Calculated properties

aqueous half-reaction [Ir(OH)6]²⁻ + H⁺ + e⁻ ⇌ [Ir(OH)5(H2O)]²⁻ by ωB97M-V/C-PCM//B3LYP-D4 with no outer waters (remark: the same calculation in ωB97M-V/SMD missed its lab check) → E⁰ vs. standard hydrogen electrode 0.05 V
aqueous half-reaction [Cu(H2PO4)(H2O)5]⁺ + e⁻ ⇌ [Cu(H2PO4)(H2O)3] + 2 H2O, ligand, in any protonation state: phosphate by ωB97M-V/SMD//B3LYP-D4 with no outer waters and a literature proton hydration energy (remark: this method missed its lab check; the method's mean absolute error on like measurements is 0.49 V) → E⁰ vs. standard hydrogen electrode 0.49 V
aqueous half-reaction [Sb(OH)5(H2O)] + 2 H⁺ + 2 e⁻ ⇌ [Sb(OH)3] + 3 H2O by PBE0-D3(BJ)/SMD//B3LYP-D4 with 12 explicit outer waters (remark: the method's mean absolute error on like measurements is 0.19 V) → E⁰ vs. standard hydrogen electrode 0.64 V
aqueous half-reaction [Cu(C2H3N3)2(H2O)3]²⁺ + e⁻ ⇌ [Cu(C2H3N3)2(H2O)]⁺ + 2 H2O, ligand, in any protonation state: 1,2,4-triazole by PBE0-D3(BJ)/SMD//B3LYP-D4 with 12 explicit outer waters (remark: the method's mean absolute error on like measurements is 0.19 V) → E⁰ vs. standard hydrogen electrode 0.39 V
aqueous half-reaction [CuBr(H2O)4]⁺ + e⁻ ⇌ [CuBr(H2O)3] + H2O by LC-ωPBE-D3(BJ)/SMD//B3LYP-D4 with no outer waters and a literature proton hydration energy (remark: the same calculation in ωB97M-V/SMD missed its lab check; the method's mean absolute error on like measurements is 0.44 V) → E⁰ vs. standard hydrogen electrode 0.76 V
aqueous half-reaction [Ir(OH)2(H2O)4]²⁺ + e⁻ ⇌ [Ir(OH)2(H2O)4]⁺ by PBE0-D3(BJ)/SMD//B3LYP-D4 with no outer waters and a literature proton hydration energy (remark: the same calculation in ωB97M-V/SMD missed its lab check; the method's mean absolute error on like measurements is 0.38 V) → E⁰ vs. standard hydrogen electrode 0.91 V
aqueous half-reaction [Cu(SO4)(H2O)5] + e⁻ ⇌ [Cu(SO4)(H2O)2]⁻ + 3 H2O, ligand, in any protonation state: sulfate by ωB97M-V/SMD//B3LYP-D4 with 12 explicit outer waters (remark: the method's mean absolute error on like measurements is 0.19 V) → E⁰ vs. standard hydrogen electrode 0.09 V
aqueous half-reaction [CrO2Cl2(OH)]⁻ + H2O + 3 H⁺ + 3 e⁻ ⇌ [CrCl2(OH)2(H2O)2]⁻ by ωB97M-V/SMD//B3LYP-D4 with no outer waters (remark: this method missed its lab check; the method's mean absolute error on like measurements is 0.49 V) → E⁰ vs. standard hydrogen electrode 1.58 V
aqueous half-reaction [MoF(OH)4(H2O)]⁻ + H⁺ + e⁻ ⇌ [MoF(OH)3(H2O)2]⁻ by PBE0-D3(BJ)/SMD//B3LYP-D4 with no outer waters (remark: the same calculation in ωB97M-V/SMD missed its lab check; the method's mean absolute error on like measurements is 0.38 V) → E⁰ vs. standard hydrogen electrode -0.61 V
aqueous half-reaction [FeF3(H2O)3] + e⁻ ⇌ [FeF3(H2O)2]⁻ + H2O by r2SCAN-D4/SMD//B3LYP-D4 with no outer waters and a literature proton hydration energy (remark: the same calculation in ωB97M-V/SMD missed its lab check; the method's mean absolute error on like measurements is 0.26 V) → E⁰ vs. standard hydrogen electrode -0.65 V
the aqueous half-reaction [RuF(OH)2(H2O)3]⁺ + e⁻ ⇌ [RuF(OH)2(H2O)3] by ωB97M-V/SMD//B3LYP-D4 with 12 explicit outer waters (remark: the method's mean absolute error on like measurements is 0.19 V) → E⁰ vs. standard hydrogen electrode 1.02 V
[Ru(C6H4O2)(H2O)4]⁺/⁰ couple in water, ligand, in any protonation state: catecholate by ωB97M-V/SMD//B3LYP-D4 with 12 explicit outer waters (remark: the method's mean absolute error on like measurements is 0.19 V) → E⁰ vs. standard hydrogen electrode -0.11 V
the aqueous half-reaction [VO2Cl(H2O)3] + e⁻ ⇌ [VOCl(OH)2(H2O)]⁻ + H2O by PBE0-D3(BJ)/SMD//B3LYP-D4 with 12 explicit outer waters (remark: the method's mean absolute error on like measurements is 0.19 V) → E⁰ vs. standard hydrogen electrode 0.94 V
aqueous half-reaction [IrCl(H2O)5]³⁺ + e⁻ ⇌ [IrCl(H2O)5]²⁺ by ωB97M-V/SMD//B3LYP-D4 with no outer waters and a literature proton hydration energy (remark: this method missed its lab check; the method's mean absolute error on like measurements is 0.49 V; a structure keeps a stray imaginary mode) → E⁰ vs. standard hydrogen electrode 3.04 V
aqueous half-reaction [Fe(NH3)5(H2O)]³⁺ + e⁻ ⇌ [Fe(NH3)5(H2O)]²⁺ by ωB97M-V/C-PCM//B3LYP-D4 with no outer waters and a literature proton hydration energy (remark: the same calculation in ωB97M-V/SMD missed its lab check) → E⁰ vs. standard hydrogen electrode 1.58 V
half-reaction [SnF(OH)4(H2O)]⁻(aq) + 2 H⁺(aq) + 2 e⁻ → [SnF(OH)2]⁻(aq) + 3 H2O by PBE0-D3(BJ)/SMD//B3LYP-D4 with 12 explicit outer waters (remark: the method's mean absolute error on like measurements is 0.19 V) → E⁰ vs. standard hydrogen electrode 0.13 V